Q: What does r²SCAN give for the (001) facet of Ni2 Sc3 Si3 (Cmcm) (ISPIN = 1)?
A: The surface energy γ is 1.60 J m-2.